First-principles data

Ge2Si3C3 (space group Pm)
functional: r2SCAN
density of states within about 0.2 eV of the Fermi level: 0.162 states/eV per atom